Calculations on neutral Hg on the Zn site (site 1 of 5) in triclinic HgZn5Se6 [P1] (24-atom cell, from the pure elements) with HSE06 (remark: doubtful: it includes the strain energy of another functional's geometry) yield a formation enthalpy of 1.3 eV.
Calculations on a neutral Y vacancy in Y2AgGa9 [P4/mmm] (24-atom cell, from the pure elements) with r2SCAN yield a formation enthalpy of 2.8 eV.